Calculated properties

Crystal; Symmetry; Functional; Remark; Mixing enthalpy with respect to R3m BiScTe3 and R3m InScTe3 [meV atom⁻¹]
InBiSc2Te6; #6; DFT-LDA; doubtful: it includes the strain energy of another functional's geometry; -1.076